Compound, Space group, Case, Theory, Remark, Result
reaction MoH2Cp2* → MoHCp2* + H* on Si-terminated tetragonal MoSi2(112) precovered with 3.6 N(CH3)2 per nm², -, supercell area of 1.65 nm², rev-vdW-DF2, this method missed its lab check on clean surfaces' barriers; any barrier to entering the layer is left out, ETS − E(gas-phase reactant) 0.25 eV
a free-standing (101) film of 8 cation layers cut from polar orthorhombic (Pca21) ZrO2, -, "polar axis c, with 1 × (O replaced by NH) on each face per 37 Å² cell", r²SCAN+rVV10, not checked against measurements; includes the effect of the field from its faces' net charge; it may have no barrier to the lower form; only metastable, excess energy over the most stable geometry identified for the same slab 42 meV per cation
α-cristobalite SiO2(101) with 4.9 single silanols per nm², -, "loss peak (mostly the umbrella of CH3 bonded to Si) in the infrared difference spectrum (after less before, reacting groups only, field normal to the surface, 20 cm-1 line width) of the step O-SiMe3* + GaMe3 → O-GaMe2* + SiMe4 (earlier: SiMe3(NMe2) binds at O-H and loses NMe2 as HNMe2), 1.6 nm² cell", r²SCAN+rVV10, not checked against measurements; the product may have lower forms, "IR band strength lost per cell, taken as that of one line with the same peak amplitude 15 km/mol"
amorphous GaZnO_x (Ga/Zn = 1/1), -, "O atom (bonded to 1 Ga and 3 Zn; 3.74 Å from the defect) at interstitial H (charge -1; as a hydroxyl; nearest metals Zn at 2.4 Å, Zn at 2.5 Å, Ga at 2.6 Å, Ga at 2.7 Å and Zn at 2.7 Å)", DFT-r2SCAN, "not checked against measurements; a learned potential made the glass; metals trap two of the electrons; includes a lasting rearrangement of the glass; without the cell's charged background, about 0.2 eV higher per unit of positive charge; with the core hole its sign may differ", "O 1s binding energy shift without final-state effects, relative to the O average in the defect-free film 0.30 eV; ΔEB(O 1s, initial state) with respect to the same site in the defect-free cell 0.39 eV"
Si(110) covered with hydrogen except at the reacting site, -, "band of the Si-H stretch of SiH bonded to three Si (one mode per cell) beside the reacting site before the step SiH3CH3(g) → SiH2CH3* + H* (at two bonded surface atoms (bare Si and bare Si)), 1.3 nm² surface cell", rev-vdW-DF2, -, harmonic frequency 2082 cm-1
"sulfur-doped cubic BN (space group F-43m), 6.25% N-site substitution, 5.3×10²¹ cm⁻³", -, "periodic charge-neutral doping, pristine r2SCAN lattice constants, SOC not included", LAK on r²SCAN geometries, the same calculation in HSE06 missed its lab check, "computed Eg(doped) − Eg(undoped), taken between host-like band edges -0.554 eV"
heterobilayer of antiparallel GaSe-type AlSe stacked on HfSe2 in the AbC AccA configuration, -, "site order bottom to top, uppercase = anion, coherently strained layers", rev-vdW-DF2, not checked against measurements, potential step ΔV (upper minus lower vacuum) 86.1 mV; interlayer shear frequency ωS in the rigid-layer model 15.0 cm-1; interlayer breathing mode frequency in the rigid-layer approximation 30.0 cm-1
Co segregated to the coincidence interface between Rh(111) and TiN(001), -, "1 solute per 1.00 nm², 16:11 surface unit cell match, twist angle 4.3°, TiN strain 2.4% and -0.8%", RPBE, "not checked against measurements; an idealized interface, with no sites tried inside the TiN", "E_seg at the most favorable segregation site, relative to a substitutional site in bulk Rh (negative if bound) -0.12 eV"
NH2/NH-terminated β-Si3N4(0001) with 6.0 NH2 nm⁻² and 6.0 NH nm⁻², -, "N atom (in C4H13N2Si; bonded to 2 H and Si) of the adsorbed product of the step N-SiH2(NEt2)* + NH2 → N-SiH(NH2)(NEt2)* + H (earlier: SiH2(NEt2)2 binds at N-H and loses NEt2 as HNEt2), surface coverage 0.67 nm⁻²", PBEsol ΔSCF on r²SCAN+rVV10 geometries, "its lab check passed, but had no case like this; the product may have lower forms", "EB(N 1s) (adsorbate-free surface E_vac = 0, calibrated to one experimental line) 402.68 eV; nitrogen 1s core-electron binding energy shift (ΔCEBE) from the same level in the substrate 2.13 eV"
polar orthorhombic HfO2, Pca21, "C substituting for O complexed with C substituting for O (CO–CO), charge -1, spin 1/2, on the O site with 4 Hf at a mean 2.18 Å and the O site with 4 Hf at a mean 2.18 Å, about C1 symmetry, nucleus: C with 1 C at 1.48 Å and 4 Hf at 2.14 to 2.45 Å, part of the defect, 1.48 Å from the atom with the most spin", r²SCAN on HSE06 geometries, the electron may be partly the host's own; in a test radical the isotropic part was over 25% off the all-electron value, A_iso(¹³C) 10.8 MHz; ¹³C anisotropic hyperfine parameter b (A∥ = a + 2b) 17.2 MHz
amorphous InZnO_x (In/Zn = 5/1), -, "O atom (neighbours In at 2.14 Å (which has 5 O), In at 2.18 Å (6 O), In at 2.18 Å (6 O), In at 2.37 Å (6 O); 3.35 Å from the defect) at an O vacancy (charge +2; the missing O was bonded to 2 In and 1 Zn; nearest metals Zn at 2.1 Å, In at 2.5 Å, In at 2.5 Å, Zn at 2.6 Å and In at 3.4 Å)", HSE06 ΔSCF on r²SCAN geometries, "not checked against measurements; a learned potential made the glass; without the cell's charged background, about 0.2 eV higher per unit of positive charge", O 1s BE shift vs. mean O BE of the defect-free film -0.16 eV
transition-state structure for N diffusing into the Ru(10-11) slab, -, "the weakest-bound atom of a 10.6 N atoms/nm² adlayer (7 per cell), others kept on the surface, between its most stable site within 2.15 Å below the surface and that 2.15–4.3 Å deep", rev-vdW-DF2, -, z(N) − z(top atoms of clean surface) -2.56 angstrom; N–Ru NN distance 1.84 angstrom; nearest-neighbor N–N distance between this atom and the rest of the layer 4.31 angstrom; N Bader charge -0.88 e